F-covered AlN(0001) (3 F per 4 topmost Al), S atom (bonded to 2 H, and to Al of the surface; donating 2 H bonds to F) of intact adsorbed H2S, adsorbed at a surface density of 1.00 × 10¹⁴ per cm² | r2SCAN ΔSCF on r2SCAN+rVV10 geometries (remark: its lab check passed, but had no case like this; the slab has an unscreened polarization field; the slab's own field lowers the top's lines by roughly 0.55 eV against the substrate's; a bond of the surface opens) | S 2p3/2 core-level binding energy (CLBE, from the surface's pre-adsorption vacuum level, aligned to one measured peak): 170.15 eV